DFT results

PBEsol run on Si(110) slab with H atoms on the remaining surface sites, band of the twist of SiH2 bonded to Cl and Ge (one mode per cell) at the reacting site after the step SiH2Cl2(g) → SiH2Cl* + Cl* (at two bonded surface atoms (bare Si and bare Ge)), cell area 1.3 nm² (remark: the product may have lower forms) finished: vibrational frequency in the harmonic approximation = 664 cm^-1